{"compound": "HfO2(-111) (monoclinic, hydroxylated, terminal OH 2.3/nm², bridging OH 2.3/nm²)", "system": "band of the rock of CH3 bonded to Al (mixed with the rock of CH3 bonded to Al and Hf; 2 modes per cell) at the reacting site after the step O-H* + AlMe3 → O-AlMe2* + CH4, 1.3 nm² cell", "method": "rev-vdW-DF2", "remark": "such values missed their lab check in r2SCAN+rVV10; the product may have lower forms", "harmonic freq. (intensity-weighted avg.) [cm-1]": 672}
{"compound": "single Al adatom at a B-type step on Al(111) with 50% Ti in the edge row, at every other site", "method": "RPBE", "remark": "the same calculation in r2SCAN+rVV10 missed its lab check on barriers; the slab's magnetism may be an artefact; the added element's arrangement is assumed", "activation energy for adatom hopping along the foot of the step [eV]": 0.344, "downhill hopping barrier across the step, from the upper edge [eV]": 0.320, "Ea for step descent by exchange (initial state at the upper step edge) [eV]": 0.001}
{"compound": "isolated Au adatom on Ru(0001) under 3% biaxial tensile strain", "method": "RPBE", "remark": "the same calculation in r2SCAN+rVV10 missed its lab check on metal adatoms", "adsorption energy referenced to the isolated gas-phase atom (negative if bound) [eV]": -2.817}
{"compound": "alpha-alumina", "system": "Hf_Al-O_i associate, charge +2, C1 symmetry", "method": "PBEsol at r2SCAN's lattice", "O–O bond length at the defect [Å]": 1.386}
{"compound": "(2×1)-reconstructed Si(100) surface with each dimer atom capped by a single F", "system": "etch step (*Ge)(*Si)(*SiF)SiF + F(g) → (*Ge)(*SiF)SiF2 + *Si• (F• breaking the Si-Si back bond; Ge in place of one of the site's Si neighbours), 1.18 nm² cell", "method": "r2SCAN+rVV10", "length of the newly formed Si–F bond in the product [Å]": 1.59}
{"compound": "tantalum disilicide", "space_group": "P6_222, No. 180", "system": "vacancy-mediated calcium diffusion, on Si's site, paired with a vacancy of Si", "method": "RPBE on r2SCAN geometries", "remark": "not checked against measurements", "Eb(solute–vacancy), with Eb > 0 for attraction [eV]": 1.34}
{"compound": "reaction Ti(N(CH3)2)3(Cp)* → Ti(N(CH3)2)3* + (Cp)* on Si/Ti-terminated C54-TiSi2(131) (axes a < b < c)", "method": "rev-vdW-DF2", "remark": "this method missed its lab check", "ETS − E(gas-phase reactant) [eV]": -1.94}
{"compound": "zirconium silicate", "space_group": "I4_1/amd, No. 141", "system": "Ti_Si", "method": "r²SCAN", "remark": "this charge state isn't settled", "Ti local moment for q = -1 (PAW sphere) [μ_B]": 0.70}
{"compound": "the gas-phase protolysis MoOCl3 + HCOOH → MoO(HCOO)Cl2 + HCl", "method": "PBE0-D3(BJ)//ωB97X-D3(BJ)", "remark": "the same calculation in ωB97M-V missed its lab check on transition metals' reaction enthalpies", "enthalpy of reaction at 298 K [kJ mol⁻¹]": -15.2}
{"compound": "monoclinic gallium oxide", "system": "technetium at the gallium position, charge +1, spin 3/2, on the Ga site with 6 O at a mean 2.00 Å, about Cs symmetry, nucleus: Ga with 4 O at 1.82 to 1.86 Å, 3.38 Å from the atom with the most spin, mean of 2 alike, the higher in isotropic coupling's size of 2 such", "method": "HSE06", "remark": "the isotropic part lacks core polarization", "⁶⁹Ga isotropic hyperfine coupling [MHz]": 16.7, "dipolar hyperfine coupling T(⁶⁹Ga) (A∥ = A_iso + 2T) [MHz]": 1.25}
{"compound": "quartz (silica)", "space_group": "P3_221, No. 154", "system": "Al_Si-Zr_Si associate, in its lowest form at each charge", "method": "DD-r2SCAN", "remark": "the supercell may bias an open shell's anisotropy; not checked against measurements", "biaxial strain coefficient of the formation energy, (001) plane, tensile strain positive, charge state q = 0 [meV/%]": -120, "minimum ∂E_form/∂ε over orientations, uniaxial tension along [100] with lateral relaxation, charge state 0 [meV/%]": -92, "strain derivative of the defect formation energy for uniaxial stress along [100] (tensile strain positive), charge state 0, maximum over defect orientations [meV/%]": -6}
{"compound": "[Zr(C3H4O3)(H2O)6]²⁺(aq)", "system": "square antiprismatic, singlet, ligand bound by 1 alcohol O and 1 carboxyl O; ligand, in any protonation state: L-lactate", "method": "B3LYP-D4/C-PCM with no outer waters", "highest ν_harm [cm-1]": 3819}
{"compound": "polar orthorhombic (Pca21) HfO2 with Al on 6.25% of the cation sites and W on 3.12% of the cation sites", "system": "stress-free, one quasi-random Hf29Al2WO64 cell", "method": "LDA", "tr(ε^S)/3 (static, relative)": 22.0, "κ along the long axis a (static, fixed strain)": 18.9, "static dielectric constant along b at fixed strain": 24.3, "static dielectric constant parallel to the polarization axis c at constant strain": 22.9}
{"compound": "MFM capacitor at V = 0 (film: Pca21 Hf0.5Zr0.5O2 (001), both electrodes: W (110))", "system": "8 cation planes thick, ordered alloy, bcc W strained to fit the film, abrupt single-domain model, polarization counted from cubic fluorite, with Mo in place of all the outermost cations and 1 O added for each outermost cation at its top interface", "method": "RPBE on r2SCAN+rVV10 geometries", "remark": "not checked against measurements; sensitive to spin; such voltages were far off in lab checks, mostly with the wrong sign", "built-in potential Vbi (n-type Schottky barrier at the top electrode minus that at the bottom, at D = 0) [V]": 0.36}
{"compound": "4H-SiC", "space_group": "P63mc", "system": "C on Si's site next to Cl on C's site, in its lowest form at each charge", "method": "r²SCAN", "remark": "its two charges lie on unlike sites or axes; not checked against measurements", "(+2/+1) thermodynamic transition level above the valence band edge [eV]": 1.57, "pressure dependence of the (+2/+1) level above EV, d(ET − EV)/dP [meV/GPa]": -4, "rate of change with pressure of EC − ET for the (+2/+1) level [meV/GPa]": 6}
{"compound": "magnesium zinc oxide MgZnO2", "space_group": "Pmc2_1, No. 26", "system": "H_i, an ordered alloy, with the pure elements as reservoirs", "method": "r2SCAN with HSE06 band edges", "remark": "a lower state may be missing; not checked against measurements", "defect formation energy at mid-gap [eV]": -0.15, "energetically most favorable charge state, Fermi level halfway between VBM and CBM [e]": 1}
{"compound": "a-InGaZnO (In:Ga:Zn = 2:1:1)", "system": "Zn atom (bonded to 4 O; 3.43 Å from the defect) at an O vacancy holding one H (charge -1; as H on metal; the missing O was bonded to 1 In, 1 Ga and 1 Zn; nearest metals Zn at 1.5 Å, Ga at 1.8 Å, In at 2.0 Å, Ga at 2.7 Å and Zn at 3.5 Å)", "method": "r²SCAN", "remark": "not checked against measurements; a learned potential made the glass; the structure isn't a minimum in HSE06; it may ionize in a larger cell; metals trap two of the electrons, and in HSE06 such forms are almost never as stable as charge +1; without the cell's charged background, about 0.2 eV higher per unit of positive charge; with the core hole its sign may differ", "initial-state contribution to the Zn 1s binding energy shift from the average over Zn atoms in the defect-free film [eV]": 0.13, "Zn 1s binding energy shift in the initial-state approximation, relative to the same atom without the defect [eV]": 0.03}
{"compound": "wurtzite AlN", "space_group": "P63mc", "system": "Be on Al's site next to Y on Al's site, charge 0, spin 1/2, about C1 symmetry", "method": "PBEsol on HSE06 geometries", "total spin population on the Al atoms [electrons]": 0.03, "total spin population on the Be atoms [electrons]": 0.00, "total spin population on the N atoms [electrons]": 0.92, "total spin population on the Y atoms [electrons]": 0.05}
{"compound": "amorphous Ga-Zn mixed oxide with a molar Ga-to-Zn ratio of 1:1", "system": "O atom (bonded to 2 Ga and 1 Zn; 3.74 Å from the defect) at an O vacancy holding one H (charge +1; as H on metal; the missing O was bonded to 2 Ga and 1 Zn; nearest metals Ga at 1.8 Å, Zn at 2.0 Å, Ga at 2.8 Å, Ga at 3.5 Å and Ga at 3.6 Å)", "method": "HSE06 on r2SCAN geometries", "remark": "such values missed their lab check; a learned potential made the glass", "¹⁷O quadrupole coupling constant (C_Q) [MHz]": 5.80}
{"compound": "an O vacancy near the interface of orthorhombic HfO2(100) on amorphous SiO2", "system": "3.0 Å into the orthorhombic HfO2 from interface 1, total charge +1, reaction: H in the O vacancy → the vacancy + H on a nearby anion", "method": "HISS", "remark": "one path at one site in one model; not checked against measurements", "activation barrier in the forward direction [eV]": 3.10, "energy of the transition state relative to the final state [eV]": 1.23, "reaction energy ΔEr (EFS − EIS) [eV]": 1.87}
{"compound": "a-InGaZnO (In:Ga:Zn = 3:2:1)", "system": "O atom (bonded to 2 In and 2 Ga; 2.59 Å from the defect) at an O vacancy (charge 0; the missing O was bonded to 1 In and 2 Ga; nearest metals In at 1.7 Å, Ga at 1.8 Å, Ga at 2.6 Å, Ga at 3.1 Å and In at 3.8 Å)", "method": "LAK on r2SCAN geometries", "remark": "such values missed their lab check; a learned potential made the glass", "¹⁷O quadrupole coupling constant (C_Q) [MHz]": -3.18}
{"compound": "reaction CH3OH* → CH3* + OH* on Rh(111) precovered with 1.3 hfac per nm²", "system": "1.57 nm² cell, hfac: hexafluoroacetylacetonate", "method": "rev-vdW-DF2", "remark": "not checked against measurements", "energy change of the surface reaction, each species adsorbed on its own [eV]": 0.01}
{"compound": "amorphous Ga-Zn mixed oxide with a molar Ga-to-Zn ratio of 2:1", "system": "O atom (of those within 4 Å) whose 1s level changes most at an O vacancy (charge +2)", "method": "r2SCAN ΔSCF", "remark": "not checked against measurements; a learned potential made the glass; some sites include a lasting rearrangement of the glass", "intersite spread in the chemical shift of the O 1s photoelectron binding energy (1σ, 34 sites) [eV]": 0.49}
{"compound": "Int2 of Mo-O bond breaking in MoO2(OH)-OMoO2OH by HF/H3O⁺ in aqueous solution (cluster model of MoO3)", "system": "3 further explicit waters, etchant at 1 mol/L, its parts already together, a path on which the metal first binds the new group; at this point: with the bond whole and a new group other than water on the metal", "method": "ωB97M-V/SMD//B3LYP-D4", "Wiberg bond order between the central Mo and the leaving O": 0.49}